Task: estimate the HSE06 result for a Nb dopant on a Hf site neighboring N in an interstitial position in m-hafnium dioxide (charge -1, spin 1/2, about C1 symmetry, nucleus: Hf with 7 O at 2.05 to 2.24 Å, 4.09 Å from the atom with the most spin) (remark: this charge is never the stable one).
Answer: local spin population from Voronoi analysis 0.003 electrons and N_d↑ − N_d↓ in the atom's PAW sphere 0.003 electrons

Q: What does HSE06-D3(BJ)//r2SCAN+rVV10 give for the etch step OH(g) → OH (on the site's own Si and its neighbour Si), with the surface's Si-Si parted (the first reaction of OH• near the Si-Si back bond of (*Si)(*SiH)2Si(OH)) on (110) surface of silicon with one H atop every top-layer Si atom (1.25 nm² cell) (remark: not checked against measurements)?
A: The reaction energy relative to the separated reactants is -1.94 eV.

Task: estimate the PW6B95-D3(BJ)//ωB97X-D3(BJ) result for the gas-phase ligand exchange Al(CH3)2Cl + SiH2I2 → Al(CH3)2I + SiH2ClI (remark: not checked against measurements).
Answer: H(TS) − H(separated reactants) at 298 K on the singlet (S = 0) surface 31.9 kJ mol⁻¹

Task: estimate the ωB97X-D3(BJ) result for an intermediate of the gas-phase ligand exchange Rh(CH2CHCH2)3 + TiCl4 → Rh(CH2CHCH2)2Cl + Ti(CH2CHCH2)Cl3 (singlet, with both the old and the new bonds).
Answer: entropy minus the summed entropies of the isolated reactants, all at 1 bar and 298 K -177.5 J/(mol K) and overall charge on the first reactant's atoms by Hirshfeld (stockholder) partitioning 0.37 e

Task: estimate the HSE06 on r2SCAN geometries result for an O atom (neighbours Ga at 1.85 Å (which has 5 O), Ga at 1.87 Å (4 O), Ga at 1.91 Å (3 O); 5.02 Å from the defect) at an O vacancy holding one H (charge 0; as H on metal; the missing O was bonded to 3 Ga; nearest metals Ga at 1.9 Å, Ga at 2.1 Å, Ga at 2.1 Å, Ga at 3.1 Å and Ga at 3.6 Å) in amorphous Ga2O3 (remark: not checked against measurements; a learned potential made the glass; this form is never the stable one in HSE06).
Answer: oxygen-17 isotropic hyperfine coupling (HFC) -121 MHz, smallest-magnitude principal component of the oxygen-17 hyperfine interaction -110 MHz, ¹⁷O hyperfine coupling A_yy (intermediate-magnitude principal value) -111 MHz and ¹⁷O HFC tensor principal value of greatest magnitude -142 MHz

Q: What does r2SCAN give for an In atom (bonded to 6 O; 3.87 Å from the defect) at an O vacancy holding one H (charge -1; as H on metal; the missing O was bonded to 2 In and 1 Zn; nearest metals In at 1.8 Å, In at 1.9 Å, Zn at 2.2 Å, Ga at 2.8 Å and Ga at 3.0 Å) in InGaZnO4 in the amorphous phase (remark: such values missed their lab check, which had only other elements; a learned potential made the glass; the structure isn't a minimum in HSE06; it may ionize in a larger cell; metals trap two of the electrons, and in HSE06 such forms are almost never as stable as charge +1)?
A: The ¹¹⁵In quadrupole coupling C_Q (eQV_zz/h) is 323 MHz and the asymmetry η_Q of the quadrupole coupling tensor is 0.14.

Task: estimate the PBEsol on HSE06 geometries result for a La dopant on a Hf site neighboring a W dopant on a Hf site in HZO (HfZrO4) (space group Pc) (polar orthorhombic phase, Hf and Zr in alternate (001) planes, charge -1, spin 1, about C1 symmetry, nucleus: Zr with 7 O at 2.01 to 2.34 Å, 3.44 Å from the atom with the most spin) (remark: hardly checked against measurements for such a metal; the isotropic part is numerically unsure by about 3 MHz; the isotropic part lacks core polarization).
Answer: isotropic ⁹¹Zr HFCC -4.91 MHz

Task: estimate the optB86b-vdW on r2SCAN geometries result for dissolved Ca in Re (space group P63/mmc) (remark: the same calculation in r2SCAN missed its lab check on differences between solutes; may not be converged with the cell's size; this route is in doubt).
Answer: equilibrium vacancy-mechanism diffusion activation energy Q, measured from its lowest-energy site 4.17 eV

Q: What does r2SCAN+rVV10 give for the reaction Zn(C2H5)2(g) → ZnC2H5* + C2H5* (dissociative adsorption; ZnC2H5 goes to the As atom and C2H5 to the In atom) at two bonded surface atoms (bare In and bare As) on clean (110) surface of InAs (1.57 nm² cell)?
A: The transition-state Bader charge of the reacting As atom is -0.89 e, the transition-state Bader charge of the reacting In atom is 0.85 e, the transition-state Bader charge of the reacting Zn atom is 0.78 e and the transition-state Bader charge of the reacting C atom is -0.41 e.

Task: estimate the r2SCAN ΔSCF on r2SCAN+rVV10 geometries result for a surface O atom (bonded to H and Si, and to Fe of the adsorbate; level with the adsorbate-free surface's top heavy atom) beside the adsorbed product of the step O-Fe(C5H5)* + O3 → O-Fe(C5H5O3)* (earlier: FeCp2 binds at O-H and loses Cp as CpH) on α-cristobalite SiO2(101) surface with 4.9 single silanol groups per nm² (coverage 0.61 per nm²) (remark: its lab check passed, but had no case like this; the product may have lower forms; less sure, as electrons probably drifted into a level that the hole pulls down).
Answer: E_B(O 1s) (adsorbate-free surface E_vac = 0, calibrated to one experimental line) 539.36 eV, O 1s core-level shift with respect to the substrate line 1.39 eV and relaxation contribution to the O 1s chemical shift with respect to the substrate peak 0.11 eV

Task: estimate the RPBE//rev-vdW-DF2 result for the reaction H2* → 2 H* on Ir(111) precovered with 7.8 CO per nm² (1.03 nm² cell) (remark: DFT didn't follow the whole path).
Answer: forward barrier E_a,fwd, referenced to the adsorbed reactant 0.45 eV, reverse activation energy relative to the separately adsorbed products 0.82 eV and apparent activation barrier, referenced to the gas-phase reactant 0.45 eV

Task: estimate the HSE06 ΔSCF on r2SCAN geometries result for B on C's site next to S on C's site in 4H-SiC (space group P63mc) (4H polytype, charge -1, on the C site with 4 Si at 1.88 to 1.90 Å and the C site with 4 Si at 1.89 Å, atom: B with 4 Si at 1.87 to 1.92 Å, part of the defect) (remark: such values missed their lab check, which had only other elements).
Answer: ΔE_B(B 1s) relative to B_Si (q = -1) -3.66 eV

Task: estimate the G₀W₀@r2SCAN + r2SCAN relaxation energies result for Re on Al's site in YAl3N4 (space group Cm) (an ordered alloy, on the 2a site with 4 N neighbours at a mean 1.96 Å) (remark: spin-orbit coupling matters here, and is left out; less sure for a partly filled d or f shell; a charge may not be stable; the host's gap may be too narrow; not converged with the cell's size; not checked against measurements).
Answer: trap level E_t − E_v (1-/2-) 3.63 eV

Task: estimate the DD-PBE0 on HSE06 geometries result for a Pd dopant on an Al site in alpha-aluminium oxide (space group R-3c) (charge -2, spin 1/2, about C1 symmetry, nucleus: Al with 6 O at 1.82 to 2.07 Å, 2.8 Å from the atom with the most spin) (remark: the isotropic part lacks core polarization).
Answer: ²⁷Al isotropic hyperfine coupling constant -3.41 MHz and b(²⁷Al) = (A_∥ − A_iso)/2 0.78 MHz

Q: What does r2SCAN give for an In atom (bonded to 6 O at 2.11 to 2.35 Å) in amorphous indium gallium zinc oxide with an atomic ratio of In:Ga:Zn = 3:2:1 (defect-free, quenched sample 6) (remark: such values missed their lab check, which had only other elements; a learned potential made the glass)?
A: The ¹¹⁵In quadrupole coupling C_Q (eQV_zz/h) is -200 MHz and the asymmetry η_Q of the quadrupole coupling tensor is 0.68.

Task: estimate the LC-ωPBE-D3(BJ)/SMD//B3LYP-D4 result for the aqueous cleavage of the Si-Si bond of Si(SiH3)F2-SiH3 (a cluster model of silicon) by HF2⁻ (6 further explicit waters, etchant at 1 mol/L, associative path) (remark: this method missed its lab check; rough, as its top isn't a saddle; B3LYP-D4 and ωB97M-V disagree, so the saddle may be misplaced).
Answer: Gibbs free energy barrier at 25 °C (largest rise from the reactants or any preceding minimum) 65.9 kJ mol⁻¹ and log₁₀(k_TST/s⁻¹) per bond (25 °C, [etchant] = 1 M) 1.2